Computed values

| compound | system | theory | remark | result |
|---|---|---|---|---|
| amorphous multicomponent oxide with In, Ga and Zn cations in a mole ratio of 1:3:2 | Zn atom (bonded to 4 O; 2.67 Å from the defect) at interstitial H (charge +1; as a hydroxyl; nearest metals Ga at 2.3 Å, Zn at 2.4 Å, Zn at 2.5 Å, Zn at 2.7 Å and Ga at 2.9 Å) | HSE06 on r2SCAN geometries | such values missed their lab check; a learned potential made the glass; includes a lasting rearrangement of the glass | quadrupole coupling C_Q of ⁶⁷Zn 32.4 MHz |
| bare C54-TiSi2(001) | O atom (bonded to C, and to Ti of the surface) of intact adsorbed COS, coverage 0.64 per nm² | r2SCAN ΔSCF on r2SCAN+rVV10 geometries | not checked against measurements; the thin slab distorts; the surface is metastable, as it has a lower form; partly dissociated, with a bond stretched by over 18% | core-level O 1s binding-energy shift (relative to O bonded to C in gaseous COS, after adding the adsorbate-free surface's work function) -5.82 eV; initial-state part of the O 1s shift (relative to O bonded to C in gaseous COS, after adding the adsorbate-free surface's work function) -2.05 eV; final-state (screening) part of the O 1s shift (relative to O bonded to C in gaseous COS, after adding the adsorbate-free surface's work function) -3.77 eV |